[PBEsol+SOC] Bi2CuRuO6 (space group R3, rhombohedral) (remark: not the ground state; doubtful: the cell's symmetry or starting geometry may have kept it from a lower structure): density of states within about 0.2 eV of the Fermi level = 0.595 states/eV per atom, largest spin moment on one atom = 0.703 μB
[PBEsol] triclinic V2Mg2O7, -2% biaxial strain in the (010) plane: lowest optical phonon at the zone centre (negative if imaginary) = 70.95 cm⁻¹, mean electronic relative permittivity = 4.098, long-wavelength refractive index (mean over directions) = 2.024